Simulation summary

With PBE, we obtain for AlGa$_3$O$_6$ (space group R3) an average electron effective mass of 0.26 m_0.
With HSE06, we obtain for tetragonal PbTiO$_3$ (space group P4mm) (biaxially strained by +3.6% in the (100) plane, cell otherwise fixed) a calculated direct gap E$_g$,dir of 3.770 eV.
With PBE+D3(BJ), we obtain for Ag$_4$As$_4$Se$_7$S (space group R3m) a calculated energy band gap of 0.00 eV.
Calculations on PbHgSe$_2$ (space group P-6m2) with r2SCAN+rVV10 yield an E$_{form}$ of -0.18 eV per atom.
Calculations on Al4PAs3 (space group Cm) with LDA yield a harmonic mean of the directional hole effective masses of 0.310 m_0.
Calculations on Al$_2$PAs (space group R3m) with r2SCAN+D4 yield an average electron effective mass of 0.32 m_0.
With PBE, we obtain for Mo$_2$CoNiP$_2$ (space group P-62m) (biaxially strained by +0.5% in the (0001) plane) an atomic volume of 12.3 Å^3/atom.
With GFN1-xTB (tight binding), we obtain for GaAlP$_2$ (space group P3m1) (-0.5% uniaxial strain parallel to [0001]) an energy difference ΔE with respect to the unstrained lattice of 0.230 meV per atom and a uniaxial tensile stress (negative in compression) of -0.675 GPa.
Calculations on rock-salt RbI (space group Fm-3m) (at 1.5 GPa) with HSE06@PBE yield a calculated direct gap E$_g$,dir of 4.971 eV. In experiments on RbI (NaCl structure, Fm-3m) at ambient pressure, the band gap is 6.15 eV.
Calculations on KLaTi$_2$O$_6$ (space group I-42m) with PET-OMat-S (machine-learned potential) yield an atomic volume of 12.2 Å^3/atom.
With PBEsol, we obtain for MnPtPdNi (space group Pmmm) an atomic volume of 13.3 Å^3/atom.
Calculations on alpha-quartz SiO2 (space group P3121) (+2.4% biaxial strain in the (0001) plane, other dimensions held) with PET-OMat-S (machine-learned potential) yield an energy difference ΔE with respect to the unstrained lattice of 4.293 meV per atom and an average in-plane stress (tensile positive) of 2.058 GPa.
Calculations on WMo$_3$S$_2$Se$_6$ (space group Cm) with PET-MAD-S 1.6+D3(BJ) (machine-learned potential) yield an atomic volume of 20.1 Å^3/atom.
Calculations on Ge5Si3 (space group P3m1) (+1% uniaxial strain along [11-20]) with GFN1-xTB (tight binding) yield an energy difference ΔE with respect to the unstrained lattice of 0.750 meV per atom and a uniaxial tensile stress (negative in compression) of 1.004 GPa.
Calculations on TaCl$_4$ (space group P4/mcc) with PBE (remark: doubtful) yield a N(E) within ~0.4 eV of E$_F$ of 0.079 states/eV per atom.
With PBEsol, we obtain for O3-NaCoO$_2$ (-1.5% uniaxial strain parallel to [0001]) (remark: doubtful) a static ε$_r$ of 10.9.
With PBEsol, we obtain for ScAl$_3$B$_2$N$_6$ (space group P1) an average electron effective mass of 0.67 m_0.
With HSE06@PBE, we obtain for WMoO$_6$ (space group Fm-3m) (remark: doubtful: the smearing may have much effect on the result) a calculated energy band gap of 1.80 eV.
With PBEsol, we obtain for BiAlO3 (space group P4mm) a calculated direct gap E$_g$,dir of 2.415 eV.
Calculations on HgZnTe2 (space group R3m) (-1.2% biaxial strain in the (0001) plane) with PET-MAD-S 1.6 (machine-learned potential) yield an energy difference ΔE with respect to the unstrained lattice of 2.375 meV per atom and an average in-plane stress (tensile positive) of -0.980 GPa.
Calculations on GaAlN2 (space group P3m1) with HSE06@PBE yield a calculated energy band gap of 4.12 eV.
With PBE+U, we obtain for CuCo2O4 (space group Imma) a magnetic moment per atom of 0.17 μB/atom.
Calculations on SnSi3C4 (space group Amm2) (+1.6% uniaxial strain along [100], other dimensions held) with SevenNet-l3i5 (machine-learned potential) yield a lowest optical phonon frequency at Γ (imaginary shown as negative) of 151.7 cm^-1.
Calculations on an atomically thin sheet of SnGeO$_4$ (uniaxial strain of +0.8% parallel to the shortest primitive vector) with rigid-ion Morse (force field) yield an energy difference ΔE with respect to the unstrained lattice of 0.775 meV per atom and a uniaxial stress as force per unit width (positive for tension) of 1.130 N/m.
Calculations on YAlO3 (space group R32) with GW (G₀W₀@PBEsol) yield a calculated direct gap E$_g$,dir of 6.302 eV.
Calculations on TaWMo$_2$ (space group P2/m) (biaxially strained by +2% in the (001) plane) with PBEsol+SOC yield a N(E) within ~0.2 eV of E$_F$ of 0.430 states/eV per atom and a Fermi-surface average of v$_F$ of 6.796 10⁵ m/s.
With PBE, we obtain for BeCd2O3 (space group Imm2) an E$_{form}$ of -1.45 eV per atom.
With PBEsol, we obtain for HfTaMoSi6 (space group P2) (ε_biax = +3.6% in the (100) plane, all other strains zero) (remark: doubtful) an energy difference ΔE with respect to the unstrained lattice of 51.95 meV per atom.
Calculations on PdPtGeSi (space group Pm) (-2.4% uniaxial strain parallel to [001]) with MACE-MPA-0 (machine-learned potential) yield an atomic volume of 15.7 Å^3/atom.
With PBEsol, we obtain for HfTa$_2$C$_3$ (space group Immm) (biaxially strained by +2.25% in the (001) plane, cell otherwise fixed) a N(E) within ~0.2 eV of E$_F$ of 0.278 states/eV per atom, an energy difference ΔE with respect to the unstrained lattice of 26.05 meV per atom and an average in-plane stress (tensile positive) of 15.59 GPa.
Calculations on an atomically thin sheet of VSe$_2$ with HSEsol yield a calculated energy band gap of 1.03 eV.
With LDA, we obtain for W$_2$MoC$_2$Si (space group Amm2) ([001]–[010] shear strain: +4.5%) a N(E) within ~0.2 eV of E$_F$ of 0.419 states/eV per atom, an energy difference ΔE with respect to the unstrained lattice of 3.240 meV per atom and a τ$_{shear}$ of 2.115 GPa.